formula  symmetry  functional  result
Mo12O48SbVZr4  P3, trigonal  r2SCAN+rVV10  bulk elastic modulus 37 GPa
Ge2Si  P-42m, tetragonal  r²SCAN  total magnetic moment per atom 0.00 μB per atom